First-principles data

Ta<sub>5</sub>As<sub>4</sub> (space group I4/m, tetragonal) by PBE -> ρ 11.87 g/cc, energy above the lowest-energy combination of other phases -24 meV atom⁻¹, E<sub>coh</sub> per atom 6.36 eV/atom, density of states at the Fermi level 0.33 per eV per atom
LiHo(CN<sub>2</sub>)<sub>2</sub> (space group Pbcn, orthorhombic) by r2SCAN+rVV10 -> ρ 4.15 g/cc, energy above the lowest-energy combination of other phases 18 meV atom⁻¹
KNa<sub>2</sub>TlBr<sub>4</sub> (space group Imma, orthorhombic) by r2SCAN+rVV10 -> Tl-s weight at the VB edge 27 %
Li<sub>3</sub>MnP<sub>2</sub> (space group I-42d, tetragonal) by r²SCAN -> magnetization M 0.7 μB per atom
BaSc<sub>2</sub>Se<sub>4</sub> (space group Cmcm, orthorhombic) by r²SCAN -> G 32 GPa, tensile modulus 82 GPa
CeCdF<sub>6</sub> (space group P2<sub>1</sub>/m, monoclinic) by r2SCAN+U -> magnetization M 0.0 μB per atom
NbNiB<sub>2</sub> (space group Pnma, orthorhombic) by PBE -> ρ 7.42 g/cc, energy above the lowest-energy combination of other phases -44 meV atom⁻¹, E<sub>coh</sub> per atom 6.70 eV/atom, density of states at the Fermi level 0.26 per eV per atom
Rb2NaTaS4 (space group I-42m) by r2SCAN+rVV10 -> atomic volume 28 Å³/atom
Cu4Mn5F18 (space group C2) by r²SCAN -> magnetization M 0.8 μB per atom
KCaBi (space group P-62m, hexagonal) by r²SCAN -> E<sub>f</sub> -0.8 eV/atom
SbXeF<sub>7</sub> (space group P2<sub>1</sub>/m, monoclinic) by r2SCAN+D4 -> magnetization M 0.0 μB per atom
SbAs<sub>7</sub> (space group P1, triclinic) by r²SCAN -> E<sub>f</sub> 0.0 eV/atom
TiBe<sub>3</sub> (space group R-3m, rhombohedral) by PBE -> K<sub>0</sub> 127 GPa
Hf2Ga7 (space group P4/mmm) by PBE -> ρ 8.80 g/cc, energy above the lowest-energy combination of other phases 28 meV atom⁻¹, E<sub>coh</sub> per atom 3.77 eV/atom, density of states at the Fermi level 0.36 per eV per atom
LuHfSbO<sub>6</sub> (space group P-31c, trigonal) by r2SCANh -> magnetization M 0.0 μB per atom
FrAu<sub>3</sub>S<sub>2</sub> (space group C2, monoclinic) by HSEsol -> theoretical minimum vertical gap between the valence and conduction bands 3.59 eV, ρ 6.63 g/cc, energy above the lowest-energy combination of other phases 36 meV atom⁻¹
Cs<sub>3</sub>Lu<sub>2</sub>Br<sub>9</sub> (space group P-3m1, trigonal) by r2SCAN+rVV10 -> atomic volume 35 Å³/atom
BaSrMnWO6 (space group No. 216) by r2SCAN+U -> E<sub>f</sub> -2.8 eV/atom
La2PdSi3 (space group Fmmm) by r²SCAN -> E<sub>f</sub> -1.0 eV/atom
Bi2O5 (space group C2/c), no spin by PBE -> ρ 8.33 g/cc, E<sub>coh</sub> per atom 3.58 eV/atom, density of states at the Fermi level 0.13 per eV per atom
CsAgZnF<sub>5</sub> (space group C2/c, monoclinic) by r²SCAN -> magnetization M 0.0 μB per atom
RbSrVO<sub>4</sub> (space group Cmcm, orthorhombic) by PBE -> E<sub>f</sub> -2.6 eV/atom
(SCl<sub>2</sub>)(POCl<sub>3</sub>) (space group P1, triclinic) by r2SCAN+D4 -> ρ 1.97 g/cc
Rb2NbVCl6 (space group P-3m1) by r2SCAN+U+rVV10 -> ρ 3.42 g/cc, energy above the lowest-energy combination of other phases 74 meV atom⁻¹